Computed values

Q: What does r2SCAN on r2SCAN+rVV10 geometries give for a surface Mo atom (bonded to 10 Mo, and to 3 C of the adsorbate; level with the adsorbate-free surface's top heavy atom) beside the adsorbed product of the step aniline → NHPh* + H* (aniline dissociates at a bond to H) on adsorbate-free Mo(110) (θ = 0.89 nm⁻²) (remark: the product may have lower forms)?
A: The Bader charge on Mo in the ground state is 0.31 e and the Bader charge on Mo in the core-hole state, including the charge of the hole is -0.16 e.